Calculated properties

compound  space group  system  method  D(E) averaged from about 0.4 eV below to about 0.4 eV above E_F [states/eV per atom]
orthorhombic V3PdAu  Fmm2, No. 42  -  r²SCAN+SOC  0.814
orthorhombic ZrMoS4  Pmmn, No. 59  uniaxial strain ε = +3.6% along [100]  OFR2  0.599